First-principles data

vdW-DF3-opt1 predicts that Zn at the Cu position (site 1 of 3) in MgCu9Sn2 (space group #166) (11.1% Zn) has a density of states within about 0.4 eV of the Fermi energy of 0.314 states/eV per atom. PBEsol gives W at the Pb position in rocksalt PbTe (1 in 16) (remark: doubtful: the moment doesn't fit the electron count, so bands are partly filled on this k-mesh) a net magnetic moment of the simulation cell (spin only) of 3.007 Bohr magnetons and a maximum local spin moment of 2.014 Bohr magnetons. PBEsol+DMFT predicts that the (010) face of HfCoSi3 (space group #65) (10.2 Å film) has a max. long-lived d moment (PM state) of 0.130 Bohr magnetons, a maximum equal-time d-shell moment of 1.307 Bohr magnetons and an effective mass enhancement of 1.105. r2SCAN gives the (101) face of t-HfO2 (11.7 Å film) an E_vac − E_VBM of 7.05 eV. HSE06 gives Nb6Co2BiSb (space group #6) a volume of 17.9 Å³ per atom. r2SCAN predicts that BaCa2Mg (space group #123) has a lattice parameter a of 4.013 Å, a unit cell dimension c of 10.56 Å, a volumetric mass density of 2.361 g cm⁻³, an average nearest-neighbor distance of 3.601 Å and a minimum atomic pair distance r_min of 3.464 Å. PBEsol gives Ga substituting for Si in Pd4Si (space group Fdd2) (1 in 6) a density of states within about 0.4 eV of the Fermi energy of 0.536 states/eV per atom. r2SCAN predicts that CaPt3B (space group #162) has a lattice parameter a of 5.561 Å and a unit cell dimension c of 5.750 Å. LDA gives Fe substituting for Sb in tetradymite-type Sb2SeTe2 (space group R-3m) (1 in 14) (remark: doubtful: it includes the strain energy of another functional's geometry) a substitution energy of 1.46 eV. PBEsol predicts that Mg substituting for Sc in YScAl2N4 (space group P2/m) (1 in 4) has a substitution energy of 2.94 eV. MACE-MPA-0 (machine-learned potential) predicts that Bi2Sb2As3P (space group Cm) has a polycrystalline shear modulus in the Voigt-Reuss-Hill approximation of 14.94 GPa, an aggregate Young's modulus Y (VRH) of 39.53 GPa, a frequency of the highest optical mode at Γ in the computed cell of 224.5 cm-1, an E_mix (ref. BiSbAs2 and BiSbP2, both Pm) of 3.361 meV per atom, a Voigt-Reuss-Hill Poisson ratio ν_VRH of 0.323 and a v_L (polycrystal) of 2.889 km s⁻¹. HSE06 predicts that the (001) face of K2VBr6 (space group #12) (5.9 Å film) has an average nearest-neighbor distance of 2.666 Å, a film thickness measured between the outermost atomic centers of 3.123 Å and a minimum atomic pair distance r_min of 2.437 Å. PBEsol gives VIn2Ga2 (space group #69) a magnetic moment of 0.13 μB/atom. LDA gives a neutral vacancy on the In sublattice (site 1 of 3) in ordered In0.375Ga0.625As (space group #6) (32-atom cell, from the pure elements) (remark: doubtful: it includes the strain energy of another functional's geometry) a defect formation energy of 3.21 eV. HSE06 predicts that LaPdSb2 (space group P4/nmm) has a density of states within about 0.2 eV of the Fermi energy of 0.505 states/eV per atom. PBEsol gives Pd at the Sn position in stannite Cu2HgSnSe4 (1 in 5) a theoretical E_LUMO − E_HOMO of 0.000 eV.